DFT results

formula	symmetry	case	method	remark	result
decomposition of adsorbed Al(acac) to adsorbed Al and adsorbed acac on the (111) surface of molybdenum	-	acac: acetylacetonate	optB88-vdW//rev-vdW-DF2	this method puts whole depositions too far uphill	reaction energy relative to isolated adsorbed species, without coadsorbate interactions -0.08 eV
antipolar orthorhombic (Pbca) ZrO2 with La on 12.5% of the cation sites and compensating vacancies on 3.12% of the O sites, with the dopants filling adjacent cation planes in turn, normal to the polar phase's c axis	-	supercell of Zr28La4O62, σij = 0 for all components	r²SCAN+rVV10	the antipolar phase is strongly distorted	ECN(La) 7.7; average first-shell bond length of La 2.442 Å; ECN(Zr) 6.7; average first-shell bond length of Zr 2.152 Å; ECN(O) 3.4; average first-shell bond length of O 2.168 Å
L12 trinickel silicide	-	-	optB88-vdW//rev-vdW-DF2	not checked against measurements	formation free energy at 200 °C including harmonic vibrational contributions -0.392 eV atom⁻¹; formation free energy at 300 °C including harmonic vibrational contributions -0.394 eV atom⁻¹; formation free energy at 400 °C including harmonic vibrational contributions -0.395 eV atom⁻¹
NH2/NH-terminated amorphous Si3N4 (4.3 NH2/nm², 4.3 NH/nm²)	-	reaction N-H* + B2H6 → N-B2H5* + H2, lateral cell area: 1.16 nm²	HSE06-D3(BJ)//r²SCAN+rVV10	r2SCAN+rVV10 missed its lab check on barriers; a higher saddle may lie on the way; its edge-sharing tetrahedra may be unusually reactive; one patch of a glass that a learned potential made; other bonds change too; the saddle may be that of another motion; the slab has a lower form	activation energy from the adsorbed state 2.08 eV; TS energy relative to separated reactants 1.63 eV
hydroxylated monoclinic HfO2(-111), with 2.3 terminal OH and 2.3 bridging OH per nm², after adsorbing 0.8 HCl per nm²	-	removal of one surface atom as H2O(g), 1.31 nm² cell	RPBE//r²SCAN+rVV10	not checked against measurements; an upper bound	removal energy of the most easily removed site found, with surface species providing any ligands 0.82 eV
a-SiO2 terminated by OH at an areal density of 4.1 nm⁻²	-	band of the antisymmetric deformation of CH3 bonded to N (mixed with the umbrella of CH3 bonded to N; 8 modes per cell) at the reacting site after the step O-H* + SiMe2(NMe2)2 → O-SiMe(NMe2)2* + CH4, lateral cell size 1.5 nm²	r²SCAN+rVV10	such values missed their lab check in r2SCAN+rVV10; one small patch, and a learned potential made the glass; the product may have lower forms	harmonic vibrational frequency (intensity-weighted average) 1490 1/cm; ν̃_harm with H replaced by ²H 1070 1/cm
aqueous cleavage of the Si-O bond of SiF2-O in the ring SiF2O(SiH2O) (a cluster model of strained SiO2) by F⁻	-	plus 3 explicit H2O, etchant conc. 1 M, proceeding associatively on a path other than the lowest found	ωB97M-V/C-PCM//B3LYP-D4	this method missed its lab check; rough, as a constrained structure stands in for a saddle	Gibbs free energy barrier at 25 °C (largest rise from the reactants or any preceding minimum) 57.7 kJ mol⁻¹
CoAl	Pm-3m	free-standing 0.45 nm diameter [100] nanowire, 4 atoms per repeat, as Al2Co2, 300 K, current along the wire	DFT (PBEsol)	not checked against measurements	ballistic quantum conductance at ΔEF = -0.2 eV 3.17 G₀; ballistic quantum conductance at ΔEF = -0.1 eV 2.77 G₀; ballistic quantum conductance at ΔEF = +0.1 eV 2.97 G₀; ballistic quantum conductance at ΔEF = +0.2 eV 3.10 G₀
a regular Si-Si bond near the interface of SiO2 on Si(001) under 1.5% biaxial compression	-	1.6 Å into the Si from interface 1, at a site bonded to 1 O + 3 Si	r2SCAN meta-GGA	one site in one model; shallow levels aren't counted	defect charge stable across the Si bandgap 0.00 e
the reaction Cu(dmap)2* → Cu(dmap)* + dmap* on Al-terminated θ-CuAl2(001) precovered with 5.5 CH3 per nm²	-	1.83 nm² cell, dmap: 1-dimethylamino-2-propoxide	RPBE//rev-vdW-DF2	the surface itself rearranges; the layer rearranges into a higher form than its reference, and a lower one may exist	energy barrier for the surface reaction from the adsorbed initial state 0.16 eV; apparent activation energy relative to the gas-phase reactant -0.37 eV
the gas-phase dissociative ionization e⁻ + ZrCl4(NMe3) → ZrCl4 + NMe3⁺ + 2 e⁻	-	-	ωB97M-V//ωB97X-D3(BJ)	not checked against measurements	thermochemical reaction threshold ΔE(0 K) 8.79 eV
reaction Ir(acac)3* → Ir(acac)2* + acac* on Ir(111) precovered with 1.9 acac per nm²	-	1.61 nm² cell, acac: acetylacetonate	RPBE//rev-vdW-DF2	the barrier may be too high, as the path starts above the reactants' lowest state; DFT didn't follow the whole path	apparent activation energy relative to the gas-phase reactant 6.37 eV
gaseous Ir(CO)4⁺	-	cation of: tetracarbonyliridium	ωB97M-V//ωB97X-D3(BJ)	-	spin multiplicity of the ground state 1
InGaZnO4	P2/m	Ga on Zn's site next to interstitial O, Ga and Zn ordered in rows, charge 0, spin 1/2, about C1 symmetry, nucleus: Zn with 6 O at 2.00 to 2.29 Å, 2.29 Å from the atom with the most spin	DD-PBE0 on HSE06 geometries	this charge is never the stable one; the isotropic part lacks core polarization	⁶⁷Zn isotropic hyperfine interaction A_iso -10.6 MHz; b(⁶⁷Zn) (hyperfine convention A∥ = a + 2b) 2.14 MHz
heavily doped SiGe (F-43m) with 3.12% substitution of Ge by Tl ([Tl] = 7.3×10²⁰ cm⁻³)	-	ordered alloy supercell, periodic charge-neutral doping, pristine r2SCAN lattice constants, SOC not included	TASK on r²SCAN geometries	not checked against measurements	position of the L conduction-band minimum relative to Ec before doping 0.541 eV; doping-induced change in the conduction valley offset EL − Ec 0.009 eV
intermediate in the aqueous cleavage of the Ti-N bond of Ti(OOH)(OH)2-NHTi(OH)3 (a cluster model of titanium nitride in peroxide) by F⁻	-	3 further explicit waters, etchant at 1 mol/L, a path on which the metal first binds the new group; at this point: with the bond whole and a new group other than water on the metal	B3LYP-D4/C-PCM	-	Ti–N(leaving group) distance 2.158 Å; d(Ti–F) of the new bond 1.885 Å; angle between the newly bound group and the leaving group at the reaction center 143 degrees
*SiF4 → *SiF3 + *F on the Si/Ti-terminated Ti5Si3(0001) facet	-	-	harmonic transition-state theory on rev-vdW-DF2	this method missed its lab check on barriers; the program warned about an electronic state; the barrier may be too low, as DFT didn't follow the whole path	log10 of the forward rate coefficient in s⁻¹ at 200 °C 12.0; log10 of the forward rate coefficient in s⁻¹ at 300 °C 12.1; log10 of the forward rate coefficient in s⁻¹ at 400 °C 12.3; log10 kb (s⁻¹ per site, unit coverages) at 300 °C -1.2; base-10 logarithm of the reactive sticking coefficient at 300 °C 0.0
*IrI2 → *IrI + *I on the Al/Ir-terminated IrAl(110) facet	-	-	harmonic transition-state theory on rev-vdW-DF2	this method missed its lab check on barriers	log10 of the forward rate coefficient in s⁻¹ at 200 °C 5.9; log10 of the forward rate coefficient in s⁻¹ at 300 °C 7.1; log10 of the forward rate coefficient in s⁻¹ at 400 °C 8.0; log10 kb (s⁻¹ per site, unit coverages) at 300 °C 10.7
the intermediate in the aqueous cleavage of the Si-C bond of Si(OH)3-CH2Si(OH)3 (a cluster model of SiC or SiCO) by OH⁻	-	3 further explicit waters, etchant at 1 mol/L, associative path; at this point: adduct	B3LYP-D4/C-PCM	-	Si–C(leaving group) distance 1.895 Å
(Y, F) co-doped rutile TiO2 with 1 Y replacing Ti and 1 F replacing O in 16 formula units	-	most stable configuration found, cell and ions fully relaxed, Cm symmetry, ideal rutile axes (a ≤ b)	DFT-LDA	not checked against measurements; the rutile cell can't hold a distortion that may lower it	unit cell parameter a 4.576 Å; cell length b 4.576 Å; c-axis lattice constant 2.956 Å; volume per formula unit 30.95 Å³; max. cell-angle deviation from 90° 0.1 degrees
Cu2O(100) with a bridging OH density of 5.6 nm⁻², as a model of the native oxide on Cu	-	3-hexyne adsorbed, at a gas pressure of 10 Pa, in a 1.43 nm² simulation cell	transition-state theory on optB88-vdW//r²SCAN+rVV10	not checked against measurements	log10 of the equilibrium fractional coverage by the intact molecule at 250 °C, ignoring reactions -5.5
O in place of one Ru atom 0.7 Å below the Ru(10-10) surface	-	O relaxes off the site	RPBE on rescaled rev-vdW-DF2 geometries	the same calculation in rev-vdW-DF2 missed its lab check on pure metals; metastable, as the impurity lies lower away from the site	substitution energy of O for Ru (O referenced to gas-phase H2O minus H2, Ru to solid Ru) 1.47 eV; E_segr from a like site at 4.6 Å depth to this site (negative if exothermic) -2.54 eV
silicon	-	(Fe_i–Al_Si) defect complex, charge +1, spin 2, about Cs symmetry, nucleus: Si with 3 Si at 2.35 to 2.36 Å, 1 Al at 2.46 Å and 1 Fe at 2.80 Å, 2.8 Å from the atom with the most spin	HSE06 hybrid DFT	the isotropic part lacks core polarization	isotropic hyperfine constant a(²⁹Si) -9.45 MHz; anisotropic ²⁹Si hyperfine constant b (A∥ = a + 2b) -0.93 MHz
amorphous In-Ga-Zn-O (In:Ga:Zn = 10:1:1)	-	metal with a share of the trapped electrons at an O vacancy holding one H (charge -1; with two electrons trapped on metals)	HSE06 ΔSCF on r²SCAN geometries	not checked against measurements; a learned potential made the glass; most sites may ionize in a larger cell; some sites include a lasting rearrangement of the glass; most sites are probably less stable than at charge +1	1σ of the In 3d CLS (N = 11 sites with In as that atom) 0.34 eV